Simulation summary

r2SCAN+rVV10 predicts that a surface Hf atom (bonded to 6 O, and to N of the adsorbate; 1.6 Å below the adsorbate-free surface's top heavy atom) beside the adsorbed product of the step (O)2Hf(NMe2)2* + H2O → (O)2Hf(NMe2)(OH)* + HNMe2 (earlier: Hf(NMe2)4 binds at O-H and loses NMe2 as HNMe2, then the grafted group loses NMe2 as HNMe2 to another O-H) on surface-hydroxylated m-HfO2(-111) (2.3 OH_t and 2.3 OH_br per nm²) (surface coverage 0.76 nm⁻²) (remark: the product may have lower forms) has a shortest bond length Hf-O of 2.08 Å, a longest bond length Hf-O of 2.26 Å and a bond length Hf-N (to the adsorbate) of 2.37 Å.